Rb3LaV2O8 (P21/m); r2SCAN; energy offset between the first and second valence bands: 0.00 eV
ordered CaSe0.5S0.5 (P4/mmm, no. 123); r2SCAN; density of states effective mass for electrons: 0.94 m_e; conduction-band effective DOS at room temperature: 2.3e+19 cm^-3; E_CB2 − E_CB1: 0.00 eV; hole effective mass mp*: 0.81 m_e; density-of-states mass md* for holes: 1.4 m_e; effective density of states in the valence band at room temperature: 4.3e+19 cm^-3
TaZnAcO5 (C2/c, no. 15); r2SCAN; density of states effective mass for electrons: 1.3 m_e; conduction-band effective DOS at room temperature: 3.6e+19 cm^-3; E_CB2 − E_CB1: 0.07 eV; hole effective mass mp*: 1.1 m_e; density-of-states mass md* for holes: 1.3 m_e; effective density of states in the valence band at room temperature: 3.9e+19 cm^-3
C13H13NO3 (P-1, no. 2); r²SCAN+rVV10; V/N: 8.8 Å^3/atom